We ran r2SCAN meta-GGA on Mg3WN4 (Pmn21) and found that its modulus of rigidity is 62 GPa and its Young's modulus of elasticity is 160 GPa. When Fe₃Rh₅Si₂ (P4/mbm, No. 127) is calculated with r2SCAN meta-GGA, the modulus of rigidity is 79 GPa and the Young's modulus of elasticity is 210 GPa. We ran r²SCAN+U on Mn₂CrO₆ (P4₂/mnm, No. 136) and found that its modulus of rigidity is 125 GPa and its Young's modulus of elasticity is 321 GPa. We ran r2SCAN meta-GGA on NaSrNb₃Te₃O₁₈ (P3̄m1, No. 164) and found that its modulus of rigidity is 89.5 GPa and its Young's modulus of elasticity is 209 GPa. When Ir₂MnSn (P4/mmm, No. 123) is calculated with r2SCAN meta-GGA, the modulus of rigidity is 94 GPa and the Young's modulus of elasticity is 246 GPa. We ran r2SCAN meta-GGA on Tm2S3 (P63/mcm) and found that its modulus of rigidity is 30 GPa and its Young's modulus of elasticity is 64 GPa. When Ti2MoFe6 (P3m1) is calculated with r2SCAN meta-GGA, the modulus of rigidity is 96 GPa and the Young's modulus of elasticity is 240 GPa. When CoRu₃₄O₂ (P3̄m1, No. 164) is calculated with r2SCAN meta-GGA, the modulus of rigidity is 197.2 GPa and the Young's modulus of elasticity is 494 GPa. When SrCoO₂ (Pca2₁, No. 29) is calculated with r2SCAN meta-GGA, the modulus of rigidity is 33 GPa and the Young's modulus of elasticity is 89 GPa. We ran r2SCAN meta-GGA on Ba₃Sc₄O₉ (P6₃/m, No. 176) and found that its modulus of rigidity is 57 GPa and its Young's modulus of elasticity is 147 GPa. When NbRh2Pd (R-3m) is calculated with r2SCAN meta-GGA, the modulus of rigidity is 111 GPa and the Young's modulus of elasticity is 291 GPa. When Mn₅Ga₃Ge₂ (Cmcm, No. 63) is calculated with r2SCAN meta-GGA, the modulus of rigidity is 50 GPa and the Young's modulus of elasticity is 119 GPa. When Zn₂Co₃ReAsS₇ (P4̄3m, No. 215) is calculated with r2SCAN meta-GGA, the modulus of rigidity is 62 GPa and the Young's modulus of elasticity is 158 GPa. We ran r²SCAN+rVV10 on Na₂Cd₁₂S₁₅ (P1, No. 1) and found that its modulus of rigidity is 16 GPa and its Young's modulus of elasticity is 42 GPa. When ScFePt₂ (I4/mmm, No. 139) is calculated with r2SCAN meta-GGA, the modulus of rigidity is 72 GPa and the Young's modulus of elasticity is 190 GPa. When Fe3Ni2N (C2/m) is calculated with r2SCAN meta-GGA, the modulus of rigidity is 69 GPa and the Young's modulus of elasticity is 185 GPa. When Ag2Se (C2/m) is calculated with r2SCAN meta-GGA, the modulus of rigidity is 6 GPa and the Young's modulus of elasticity is 16 GPa. When HfP₂S₆ (Fdd2, No. 43) is calculated with r2SCAN meta-GGA, the modulus of rigidity is 6 GPa and the Young's modulus of elasticity is 15 GPa. We ran r²SCAN+U on Li2NiFe2O5 (P-1) and found that its modulus of rigidity is 89 GPa and its Young's modulus of elasticity is 223 GPa. When Ba₅Bi₃ (P6₃/mcm, No. 193) is calculated with r²SCAN+rVV10, the modulus of rigidity is 16 GPa and the Young's modulus of elasticity is 40 GPa. We ran r2SCAN meta-GGA on Ni₂Cu₃ (R3̄m, No. 166) and found that its modulus of rigidity is 71 GPa and its Young's modulus of elasticity is 187 GPa. We ran r2SCAN meta-GGA on B2 CoGa (Pm-3m) and found that its modulus of rigidity is 93 GPa and its Young's modulus of elasticity is 238 GPa. When half-Heusler ScPdBi is calculated with r2SCAN meta-GGA, the modulus of rigidity is 41 GPa and the Young's modulus of elasticity is 108 GPa. We ran r2SCAN meta-GGA on ScPdAs (F-43m) and found that its modulus of rigidity is 43 GPa and its Young's modulus of elasticity is 114 GPa.